First-principles data

compound; space group; functional; theoretical band-gap energy [eV]
monoclinic PaLiCs2Se4; P2/m; hybrid DFT (HSE06); 2.2